Computed values

| compound | symmetry | case | theory | remark | result |
|---|---|---|---|---|---|
| methyl-terminated amorphous SiO2 with residual OH (2.8 Si-CH3 and 1.4 OH per nm²), a model of SiOCH | - | reaction O-H* + Hf(NMe2)4 → O-Hf(NMe2)3* + HNMe2 (Hf(NMe2)4 = tetrakis(dimethylamido)hafnium) at a full inhibitor layer of acetic acid (bound by AcOH + OH* → C2H3O2* + H2O; 0.7 per nm²), simulation cell cross-section 1.45 nm² | optB88-vdW//r2SCAN+rVV10 | not checked against measurements; one patch of a glass that a learned potential made; the slab may have a lower form | reaction energy to the adsorbed products, relative to the separated reactants -1.74 eV; energy of the separated products relative to the separated reactants -0.95 eV |
| Co(C2H5)Cl* + H* -> CoCl* + C2H6* on Al/Co-terminated CoAl (110) | - | - | harmonic transition-state theory on rev-vdW-DF2 | this method missed its lab check on barriers; the program warned about an electronic state; only an estimate, as no saddle converged | 200 °C forward rate constant per site at unit coverages, log10(k/s⁻¹) 7.1; 300 °C forward rate constant per site at unit coverages, log10(k/s⁻¹) 8.2; 400 °C forward rate constant per site at unit coverages, log10(k/s⁻¹) 9.0; log10 of the reverse reaction rate per site in s⁻¹ at unit coverages and 300 °C 7.7 |
| phosphosilicate glass with one P to eight Si (modelled as Si32P4O74) | - | reaction P-O + HF → P-F + H-O of one molecule with one P-O bond, at one 1.58 Å bond picked for a low transition state, with the attacked P bonded to 4 O, and the leaving O to 2 P at an angle of 132° to the bond | PBE0-D3(BJ) on r2SCAN+rVV10 geometries | the same calculation in r2SCAN+rVV10 missed its lab check on reaction energies; the glass is a bond-switching model | net reaction energy E_rxn (reference: molecule in vacuum and empty glass matrix, negative values favorable) -0.27 eV |
| amorphous In-Ga-Zn oxide (In:Ga:Zn = 4:2:3) | - | defect-free, quenched sample 5 | LAK ΔSCF on r2SCAN geometries | such values missed their lab check; a learned potential made the glass | change in the mean O 1s − In 3d binding energy difference relative to crystalline In2O3 0.10 eV; avg. O 1s − Ga 2p BE separation shift (sample minus β-Ga2O3 crystal) -0.29 eV; change in the mean O 1s − Zn 2p binding energy difference relative to crystalline ZnO -0.39 eV |
| one Br atom filling a single Si vacancy 5.4 Å beneath the Sc-terminated (010) facet of ScSi | - | axes c < a < b | r2SCAN+rVV10 on rescaled rev-vdW-DF2 geometries | the same calculation in rev-vdW-DF2 missed its lab check on pure metals | formation energy of substitutional Br on the Si site relative to HBr(g) − 1/2 H2(g) and Si(s) 1.47 eV |
| conversion of surface-bound AlH3F and RuOF3 into surface-bound RuHOF3 and AlH2F on Ru(0001) | - | - | rev-vdW-DF2 | this method missed its lab check; the path may rise further; only an estimate, as no saddle converged | reaction barrier referenced to the separately adsorbed reactants 0.96 eV |
| OH on Mo(110) with 2.7 preadsorbed CH2CHCH2 per nm² | - | cell cross-section 1.12 nm^2 | rev-vdW-DF2 | this method missed its lab check on clean surfaces | formation energy relative to H2O(g) and H2(g) -1.22 eV; adsorption energy penalty vs. the clean surface (positive = weaker binding) 0.19 eV |
| H-saturated Ge(100)-2×1 (two H per dimer, one on each Ge) | - | band of the symmetric C-H stretch of CH3 bonded to N (the lower in wavenumber of 2 such; 2 modes per cell) at the reacting site after the step Ge-H* + Hf(NEtMe)4 → Ge-Hf(NEtMe)3* + HNEtMe, supercell cross-section 1.3 nm² | PBEsol | the product may have lower forms | intensity-weighted mean harmonic frequency 2825 cm-1 |
| amorphous-phase Si2N2O | - | reaction Si-N + H2 → Si-H + H-N of one molecule with one Si-N bond, for one 1.77 Å Si–N bond chosen for its low-energy transition state, attacked Si coordinated by 4 N, leaving N by 3 Si, Si–N–Si angles 120° and 132° to that bond | transition-state theory on r2SCAN+rVV10 | not checked against measurements; a learned potential made the glass; other bonds change too; the highest of 2 saddles; rough, as the saddle's unstable mode wasn't resolved; no tunnelling or back reaction | lg A at 900 °C (prefactor A in s⁻¹, incl. ZPVE contribution) 11.1 |
| a-HfO2 with a surface OH coverage of 6.7 per nm² | - | reaction [C4H7O2]* + HfCp(NMe2)3 → NMe2* + [C4H7O2]Hf(C5H5)(NMe2)2* (HfCp(NMe2)3 = (cyclopentadienyl)tris(dimethylamido)hafnium) at a full inhibitor layer of butanoic acid (bound by nPrCOOH + OH* → C4H7O2* + H2O; 5.0 per nm²), 1.19 nm² slab cell, gas phase at 10 Pa | transition-state theory on ωB97M-V//r2SCAN+rVV10 | not checked against measurements; from a constrained structure, not a true saddle; one patch of a glass that a learned potential made; with estimated vibrations | activation energy for reaction out of the adsorbed state from the Arrhenius equation at 250 °C 3.69 eV; log10(k/s⁻¹) from the adsorbed state at 250 °C -27.4; decadic logarithm of the reaction probability per incident molecule at 250 °C -38.3 |
| underdense amorphous InGaZnO4 of density 5.24 g/cm³ | - | Zn atom (with a share of the trapped electrons; neighbours O at 1.95, 1.97 and 1.99 Å; nearest metal Ga at 2.44 Å; 1.52 Å from the defect) at an O vacancy (charge 0; the missing O was bonded to 2 Ga and 1 Zn; nearest metals Zn at 1.5 Å, Ga at 1.5 Å, Ga at 2.6 Å, In at 3.3 Å and In at 3.8 Å) | LAK on r2SCAN geometries | such values missed their lab check; a learned potential made the glass; includes a lasting rearrangement of the glass | ⁶⁷Zn NQCC (C_Q) 6.6 MHz; quadrupole asymmetry parameter η 0.52 |
| reaction Rh(hfac)* + O* → Rh(CF3C(O)CC(CF3)O)* + OH* on Rh(211) | - | hfac: hexafluoroacetylacetonate | RPBE//rev-vdW-DF2 | this method puts whole depositions too far uphill | ΔEr (each adsorbed species calculated separately) -0.15 eV |
| InN | P63mc | basal 90° Shockley partial, Burgers vector 1/3⟨1-100⟩, line along ⟨11-20⟩, glide plane (0001), lowest core structure found, dipole array with cores 12 Å apart | r2SCAN | not checked against measurements; the cell has little or no gap, so it may not be converged | shortest In–N bond in the In dislocation core 2.14 angstrom; d_max(In–N) at the In core 2.24 angstrom; shortest In-In bond length at the In core 3.09 angstrom; length of the most extended indium–indium bond at the indium core 3.17 angstrom |
| HfO2:Pb (Pca2₁, 9.38% cation-site substitution, 4.69% of O sites vacant for charge balance) | - | stress-free boundary conditions, one quasirandom Hf29Pb3O61 simulation cell, whole-cell polarization switching that swaps polar and spacer layers | HSE06 on r2SCAN+rVV10 geometries | not checked against measurements | ferroelectric switching energy barrier 57.6 meV per formula unit |
| the gas-phase reaction Si(CH3)3(N(CH3)2) + C6H5OH → Si(CH3)3(OC6H5) + HN(CH3)2 | - | second reactant: a molecular model of a phenolic hydroxyl; surface modeled: an oxidised carbon mask, or a resist | PBE0-D3(BJ)//ωB97X-D3(BJ) | not checked against measurements | molar reaction enthalpy ΔrH at T = 298 K -46.3 kJ mol⁻¹ |
| Ni_2 on Si(100)-(2×1) fully terminated by H at one H per dimer atom | - | lowest-energy structure found, surface reactions included | PBEsol | the same calculation in r2SCAN+rVV10 missed its lab check; an atom lies within the surface; it reacts with the surface, and a lower structure may well be missing | Eb/n relative to isolated adatoms (positive = attractive) 0.02 eV; excess energy per atom relative to the bulk metal 0.36 eV; binding energy per atom relative to free atoms (positive = bound) 5.10 eV |
| free sheet of graphene | - | etch step ClF3(g) → ClF2 (near the surface, with no covalent bond to it) + F (on 1 C), where the ClF2 is held as an anion (ClF3 breaking its Cl-F bond), 1.30 nm^2 surface supercell | transition-state theory on r2SCAN+rVV10 | not checked against measurements | log10 of the rate per vacant site in s⁻¹ for barrier crossing from the gas phase, 1 Torr and 25 °C 4.5; log10 of the rate per vacant site in s⁻¹ for barrier crossing from the gas phase, 1 Torr and 250 °C 3.9; log10 of the rate per vacant site in s⁻¹ for barrier crossing from the gas phase, 1 Torr and 600 °C 3.8; common logarithm of k in s⁻¹ from the starting state of the path, 25 °C 7.9; common logarithm of k in s⁻¹ from the starting state of the path, 250 °C 10.0; common logarithm of k in s⁻¹ from the starting state of the path, 600 °C 11.1 |
| gaseous TeOF3 | - | name: trifluorooxotellurium | binary-encounter-Bethe (BEB) theory on Hartree-Fock orbitals with an ωB97M-V threshold | not checked against measurements | total electron ionization cross section at 15 eV 0.104 Å²; total electron ionization cross section at 20 eV 0.791 Å²; total electron ionization cross section at 30 eV 3.04 Å²; total electron ionization cross section at 50 eV 5.56 Å²; total electron ionization cross section at 70 eV 6.65 Å²; total electron ionization cross section at 100 eV 7.14 Å² |
| the reaction AlCl* → Al* + Cl* on Al-terminated Al3Ta(110) | - | - | harmonic transition-state theory on r2SCAN+rVV10//rev-vdW-DF2 | the same calculation in rev-vdW-DF2 missed its lab check on barriers; the saddle is mainly another motion than the bond's breaking | 200 °C forward rate constant, log10(k/s⁻¹) 10.2; 300 °C forward rate constant, log10(k/s⁻¹) 10.6; 400 °C forward rate constant, log10(k/s⁻¹) 10.9; log10 of the reverse reaction rate per site in s⁻¹ at unit coverages and 300 °C 8.6; log10 of the probability of reaction per surface impingement from the gas at 300 °C 0.0 |
| TiAl growth by thermal ALD from alternating pulses of TiF4 (first) and AlH(CH3)2 (second) on a γ-TiAl(110) substrate with Al termination | - | doses: 10 Pa for 2 s then 100 Pa for 10 s, with 5 s purges | a mean-field microkinetic model on RPBE//rev-vdW-DF2 (worse than guessing on published processes) | this model missed its lab check; some by-products' volatility is assumed; saturation is unsure, as dense layers rebuild the surface; self-limited growth, off the film's composition | net Al gain per ALD cycle at a substrate temperature of 200 °C 0.36 atoms/nm²; net Ti gain per ALD cycle at a substrate temperature of 200 °C 0.17 atoms/nm² |
| TlCu6S4 | I4/mmm | r2SCAN structure | r2SCAN + spin-orbit coupling + Boltzmann transport with a constant mean free path | the same calculation in r2SCAN missed its lab check; so anisotropic that a polycrystal's value can lie far from the mean | apparent Hall density at T = 295 K based on the magnitude of the average RH 0.862 ×10²² cm⁻³; carrier Hall mobility normalised to a mean free path of 1 nm at 295 K 2.00 cm²/Vs |
| the aqueous cleavage of the Si-O bond of Si(OSiH3)F2-OSiH3 (a cluster model of SiO2) by H2SO4 | - | 3 further explicit waters, etchant at 1 mol/L, its parts already together, associative path | ωB97M-V/SMD//B3LYP-D4 | this method missed its lab check | relative Gibbs energy of the pre-reactive complex (25 °C, separated reactants as zero) 34.2 kJ mol⁻¹; relative Gibbs energy of TS1 (Si-O formation, 25 °C, separated reactants taken as zero) 56.5 kJ mol⁻¹; relative free energy ΔG of the adduct IM1 at 25 °C (separated reactants taken as zero) 53.5 kJ mol⁻¹; second-intermediate free energy referenced to the free reactants (adduct, 25 °C) 70.5 kJ mol⁻¹; ΔGPC relative to isolated reactants (T = 25 °C) 54.3 kJ mol⁻¹ |
| cleavage of hydrogen from surface-bound CHCC, with CCC and H both staying adsorbed, on NbSi2(10-12) terminated by silicon | - | - | optB88-vdW//rev-vdW-DF2 | not checked against measurements; the surface itself rearranges | ΔEr (each adsorbed species calculated separately) 0.19 eV |
| zincblende gallium monoarsenide | - | Si interstitial defect (Si_i), 1×10²⁰ cm⁻³ of defects in the +2 charge state, neglecting phonon-carrier scattering | PBEsol (partly with r2SCAN force constants) + T-matrix and Boltzmann transport | the same calculation in r2SCAN missed its lab check on dopants that give free carriers; the defect's scattering is probably a little low; from a small supercell, whose images affect the defect strongly | mean defect scattering rate of 0.5 THz phonons 0.015 ns⁻¹; mean defect scattering rate of 1 THz phonons 0.34 ns⁻¹; mean defect scattering rate of 1.5 THz phonons 6.4 ns⁻¹; mean defect scattering rate of 2 THz phonons 42 ns⁻¹; mean defect scattering rate of 3 THz phonons 73 ns⁻¹; mean defect scattering rate of 4 THz phonons 230 ns⁻¹ |
| gaseous Ge(OH)4 | - | name: tetrahydroxygermane | binary-encounter-Bethe (BEB) theory on Hartree-Fock orbitals with an ωB97M-V threshold | not checked against measurements | rate coefficient for ionization by electron impact (Maxwell–Boltzmann distribution, k_BT_e = 2 eV) 6.7e-17 m³/s; rate coefficient for ionization by electron impact (Maxwell–Boltzmann distribution, k_BT_e = 3 eV) 8.1e-16 m³/s; rate coefficient for ionization by electron impact (Maxwell–Boltzmann distribution, k_BT_e = 5 eV) 7.3e-15 m³/s; rate coefficient for ionization by electron impact (Maxwell–Boltzmann distribution, k_BT_e = 10 eV) 4.9e-14 m³/s |
| solution-phase reaction H2O2 + Si(SiH3)(OSiH3)3 → H2O + Si(OSiH3)4 (solvent: water) | - | 1 mol dm⁻³ in pure water, undissociated forms, no explicit solvent | LC-ωPBE-D3(BJ)/SMD//B3LYP-D4 | checked against only a few measurements | G(products) − G(reactants) at 25 °C -533.7 kJ mol⁻¹ |
| beta-trisilicon tetranitride | - | defect pair of a N vacancy defect and a Ge substitutional on Si (Vac_N–Ge_Si), charge -2, spin 1/2, on the N site with 3 Si at a mean 1.74 Å, about Cs symmetry, nucleus: N with 3 Si at 1.71 to 1.75 Å, 4.63 Å from the atom with the most spin, mean of 2 alike | HSE06 | - | net p-electron spin within the atom's projector augmented-wave sphere 0.002 electrons |
| amorphous Al2O3 with 7.2 OH per nm² | - | reaction Si3H8 → SiH(SiH3)2* + H*, 1.11 nm² cell | HSE06-D3(BJ)//r2SCAN+rVV10 | not checked against measurements; a product has no bond to the surface, and might desorb; one patch of a glass that a learned potential made; the slab has a lower form | reaction energy to the adsorbed products relative to the separated reactants (annealed surface) -0.29 eV |
| elementary step CH3NHCH2* + * → CH3NHCH* + H* on W(110) | - | - | r2SCAN+rVV10//rev-vdW-DF2 | the same calculation in rev-vdW-DF2 missed its lab check | Ea from the adsorbed reactant 0.49 eV |
| isolated neutral V–Ba atom pair | - | lowest-energy state found, μ > 0 for Ba(δ+) polarity | scalar-relativistic r2SCAN | - | net electric dipole at a pair distance of 1.3 Å 0.39 D; net electric dipole at a pair distance of 1.4 Å 0.57 D; net electric dipole at a pair distance of 1.5 Å 0.64 D; net electric dipole at a pair distance of 1.6 Å 0.80 D; net electric dipole at a pair distance of 1.8 Å 4.84 D; net electric dipole at a pair distance of 2 Å 4.69 D |
| H3O⁺-assisted hydrolysis of In(OH)2(H2O)–NHIn(OH)2(H2O) (a cluster mimicking InN) at the In–N bond in water | - | hydrolytic pathway, 1 M etchant, 3 added explicit waters | ωB97M-V/SMD//B3LYP-D4 | this method missed its lab check; includes the metal's uptake of water; the metal may hold too few waters; forms with a further bridge, which can be much lower, were left out | relative Gibbs energy of the pre-reactive complex (25 °C, separated reactants as zero) -75.4 kJ mol⁻¹; Gibbs energy of the transition state relative to the separated reactants (In-N breaks and 2 H transfers, 25 °C) 1.7 kJ/mol; ΔGPC relative to isolated reactants (T = 25 °C) -66.8 kJ mol⁻¹ |
| CuAu-I GaAlAs2 | - | Li substitutional on Ga (Li_Ga), chemically ordered alloy | DD-RSH-CAM | - | minimum Li–As interatomic distance in charge state 0 2.40 angstrom; distance of the Li atom from the lattice site, charge 0 0.02 angstrom; minimum Li–As interatomic distance in charge state -1 2.42 angstrom; distance of the Li atom from the lattice site, charge -1 0.02 angstrom; minimum Li–As interatomic distance in charge state -2 2.43 angstrom; distance of the Li atom from the lattice site, charge -2 0.03 angstrom |